Computed values

1. PtTa4C4Sn (P3m1), under 1.5 GPa: PET-MAD-S 1.6 (machine-learned potential) cell volume per atom 15.7 Å3/atom